DFT results

| formula | system | functional | result |
|---|---|---|---|
| MoO2F2 + AlH3 → MoH(O)2F + AlH2F TS (ligand exchange, gas phase) | step 2 of the 2-step singlet mechanism | ωB97X-D3(BJ) | length of the Mo–F bond that is cleaved in the reaction 2.33 angstrom; Mayer bond order (MBO) of the Mo–F bond cleaved during the reaction 0.20; length of the Al–H bond that is cleaved in the reaction 2.33 angstrom; Mayer bond order (MBO) of the Al–H bond cleaved during the reaction 0.09; Mo-H bond distance (bond that forms during the reaction) 1.72 angstrom; Mo-H Mayer bond order (bond formed by the reaction) 0.86 |
| gas-phase reaction MoOF4 + Si(CH3)(OSiH3)3 → MoO(CH3)F3 + SiF(OSiH3)3 | second reactant: a molecular model of a methyl; surface modeled: a low-k organosilicate | ωB97X-D3(BJ) | distance between the Mo and F atoms of the reacting bond in the first reactant 1.84 angstrom; MBO of the reacting Mo–F bond in reactant 1 0.90; net charge on the Mo atom in reactant 1 by Hirshfeld partitioning 1.13 e; length of the reacting Si–C bond in the second reactant 1.84 angstrom; Mayer's bond order for the reacting silicon-carbon bond in the second-listed reactant 1.22; Hirshfeld charge q(Si) at the reaction centre of the second reactant 0.57 e |
| the gas-phase reaction MoOF4 + cyclo[OSiH2OSiH2OSiH2] → MoO(OSiH2OSiH2OSiH2F)F3 | second reactant: a molecular model of a siloxane ring of three Si; surface modeled: silica | ωB97X-D3(BJ) | distance between the Mo and F atoms of the reacting bond in the first reactant 1.84 angstrom; MBO of the reacting Mo–F bond in reactant 1 0.90; net charge on the Mo atom in reactant 1 by Hirshfeld partitioning 1.13 e; length of the reacting Si–O bond in the second reactant 1.64 angstrom; Mayer's bond order for the reacting silicon-oxygen bond in the second-listed reactant 1.11; Hirshfeld charge q(Si) at the reaction centre of the second reactant 0.51 e |
| formation of MoO(SiCl2F)F3 from MoOF4 and SiCl2 via gas-phase insertion | - | ωB97X-D3(BJ) | molybdenum–fluorine distance across the broken bond in the product 3.47 angstrom; Mo-F Mayer BO (cleaved bond, product) 0.00; r_Mo–Si (new bond, product geometry) 2.53 angstrom; MBO(Mo–Si) for the new bond in the product 0.88; r_Si–F (new bond, product geometry) 1.58 angstrom; MBO(Si–F) for the new bond in the product 1.19 |
| gaseous MoF5Cl | - | PBE0-D3(BJ) | Mo-F bond length (central atom to ligand) 1.821 angstrom; Mo-Cl bond length (central atom to ligand) 2.246 angstrom; IAO partial charge of the central Mo atom 2.17 e; net Bader charge on the Mo center 3.15 e |
| intermediate species in the vapor-phase ligand exchange of MoO2F2 with AlI3 producing MoO2FI and AlFI2 | singlet, with both the reactant and the product bonds | ωB97X-D3(BJ) | length of the Mo–F bond that is cleaved in the reaction 2.24 angstrom; Mayer bond order (MBO) of the Mo–F bond cleaved during the reaction 0.24; length of the Al–I bond that is cleaved in the reaction 2.64 angstrom; Mayer bond order (MBO) of the Al–I bond cleaved during the reaction 0.55; Mo-I bond distance (bond that forms during the reaction) 2.72 angstrom; Mo-I Mayer bond order (bond formed by the reaction) 0.84 |
| the product complex of the gas-phase ligand exchange MoO2F2 + AlI3 → MoO2FI + AlFI2 | singlet | ωB97X-D3(BJ) | length of the Mo–F bond that is cleaved in the reaction 2.35 angstrom; Mayer bond order (MBO) of the Mo–F bond cleaved during the reaction 0.23; length of the Al–I bond that is cleaved in the reaction 4.08 angstrom; Mayer bond order (MBO) of the Al–I bond cleaved during the reaction 0.00; Mo-I bond distance (bond that forms during the reaction) 2.55 angstrom; Mo-I Mayer bond order (bond formed by the reaction) 1.34 |
| gas-phase reaction MoOF4 + SiH3NHSiH3 → MoO(N(SiH3)2)F3 + HF | second reactant: a molecular model of an imide bridge; surface modeled: silicon nitride | ωB97X-D3(BJ) | distance between the Mo and F atoms of the reacting bond in the first reactant 1.84 angstrom; MBO of the reacting Mo–F bond in reactant 1 0.90; net charge on the Mo atom in reactant 1 by Hirshfeld partitioning 1.13 e; length of the reacting H–N bond in the second reactant 1.01 angstrom; Mayer's bond order for the reacting hydrogen-nitrogen bond in the second-listed reactant 0.91 |
| encounter complex in the gas-phase protolytic reaction of MoO2F2 with HCOOH yielding MoO2(HCOO)F and HF | spin-zero state | ωB97X-D3(BJ) | length of the Mo–F bond that is cleaved in the reaction 1.86 angstrom; Mayer bond order (MBO) of the Mo–F bond cleaved during the reaction 0.82; length of the H–O bond that is cleaved in the reaction 1.00 angstrom; Mayer bond order (MBO) of the H–O bond cleaved during the reaction 0.89; Mo-O bond distance (bond that forms during the reaction) 2.26 angstrom; Mo-O Mayer bond order (bond formed by the reaction) 0.33 |
| post-reaction complex in the gas-phase reaction of MoOF4 with Si(NH2)3 to give MoOF3 and SiF(NH2)3 | doublet; second reactant: a molecular model of a K centre, which is a threefold Si with an unpaired electron; surface modeled: silicon nitride | ωB97X-D3(BJ) | length of the Mo–F bond that is cleaved in the reaction 4.34 angstrom; Mayer bond order (MBO) of the Mo–F bond cleaved during the reaction 0.00; Si-F bond distance (bond that forms during the reaction) 1.59 angstrom; Si-F Mayer bond order (bond formed by the reaction) 1.18 |
| pre-reactive complex in the gas-phase reaction of MoOF4 with SiF(OH)(OSiH3)2 to form MoO(OSiF(OSiH3)2)F3 and HF | singlet; second reactant: a molecular model of a silanol beside a fluoride; surface modeled: silica | ωB97X-D3(BJ) | length of the Mo–F bond that is cleaved in the reaction 1.85 angstrom; Mayer bond order (MBO) of the Mo–F bond cleaved during the reaction 0.90; length of the H–O bond that is cleaved in the reaction 0.96 angstrom; Mayer bond order (MBO) of the H–O bond cleaved during the reaction 0.91; Mo-O bond distance (bond that forms during the reaction) 2.37 angstrom; Mo-O Mayer bond order (bond formed by the reaction) 0.23 |
| gas-phase reaction MoOF4 + Si(OH)(NH2)3 → MoO(OSi(NH2)3)F3 + HF | second reactant: a molecular model of a silanol on nitride; surface modeled: silicon nitride | ωB97X-D3(BJ) | distance between the Mo and F atoms of the reacting bond in the first reactant 1.84 angstrom; MBO of the reacting Mo–F bond in reactant 1 0.90; net charge on the Mo atom in reactant 1 by Hirshfeld partitioning 1.13 e; length of the reacting H–O bond in the second reactant 0.96 angstrom; Mayer's bond order for the reacting hydrogen-oxygen bond in the second-listed reactant 0.94 |